Pt3V2SSe9 in No. 156 / PBE+D3(BJ) / volume 20 Å³/atom